Crystal	Symmetry	Case	Functional	Remark	Result
otherwise H-covered Si(111)	-	reaction F* + H* → HF(g) (recombinative desorption) at two neighbouring top atoms (Ge-F and Ge-H), 1.15 nm² cell	HSE06-D3(BJ)//r2SCAN+rVV10	r2SCAN+rVV10 missed its lab check on barriers; a state with two lone dangling bonds may have a lower, spin-polarized form	barrier height 1.90 eV; ΔE‡_rev (adsorbed products) 0.25 eV; E_a,overall incl. desorption (largest energy increase from any state to a later one) 2.00 eV
Cu	#225	cleavage fracture on a (100) plane decorated with As_Cu substitutional defects, 3.92 As per nm² or 1 per 4 primitive cells of the plane, neutral cell, cut between atomic planes 1.79 Å apart	PBEsol on rescaled r2SCAN geometries	not checked against measurements	W_sep(with As) − W_sep(pure) per As atom for rigid cleavage -1.03 eV; peak cohesive stress in unrelaxed cleavage, approximated by the stress at r2SCAN's peak-stress opening 20.6 GPa; relative change in cohesive strength vs. the pure crystal (estimated at the r2SCAN peak-stress separation) -17.4 %
α-cristobalite SiO2(101) with 4.9 single silanols per nm²	-	reaction O-Zr(C5H5)(NMe2)2* + H2 → O-ZrH(C5H5)(NMe2)* + HNMe2 (co-reactant's ligand exchange; following O-H* + ZrCp(NMe2)3 → O-Zr(C5H5)(NMe2)2* + HNMe2; the grafted Zr is bonded to one O of the surface), 1.63 nm² cell	HSE06-D3(BJ)//r2SCAN+rVV10	r2SCAN+rVV10 missed its lab check on barriers	barrier height ΔE‡ referenced to the adsorbed reactant state 1.01 eV; barrier height measured from the separated reactants 0.91 eV
gas-phase dissociative electron attachment e⁻ + Hf(NHtBu)(OMe)3 → Hf(OMe)3⁻ + NHtBu	-	-	ωB97M-V//ωB97X-D3(BJ)	not checked against measurements	minimum energy thermochemically required for the reaction at 0 K 4.02 eV
bare W(110)	-	surface W atom (bonded to H and 10 W, and to C of the adsorbate; level with the adsorbate-free surface's top heavy atom; one of 2 alike) beside intact adsorbed MgCp2, coverage 0.88 per nm²	r2SCAN on r2SCAN+rVV10 geometries	partly dissociated, with a bond stretched by over 18%	W Bader charge (ground state) 0.18 e; Bader charge of W with the core hole (hole charge included) -0.42 e
gas-phase oxidative-addition pathway from IrCl3 + H2O to IrH(OH)Cl3	-	-	CCSD(T)//ωB97X-D3(BJ)	the same calculation in ωB97M-V missed its lab check on activation energies; strong spin-orbit coupling is left out; its basis overbinds saddles with such heavy atoms, so the barrier is probably too low	activation enthalpy ΔH‡ at 298 K for the triplet pathway from isolated reactants 56.4 kJ mol⁻¹
dissociative electron attachment to gas-phase PCl2(NiPr2) yielding Cl⁻ and PCl(NiPr2)	-	-	PBE0-D3(BJ)//ωB97X-D3(BJ)	not checked against measurements	minimum energy thermochemically required for the reaction at 0 K -0.03 eV
amorphous InGaZnO_x (In/Ga/Zn molar ratio 2/3/1)	-	O atom (bonded to 3 Ga at 1.82 to 1.91 Å), defect-free, quenched sample 6	r2SCAN with semicore states	such values missed their lab check; a learned potential made the glass	C_Q(¹⁷O) 5.13 MHz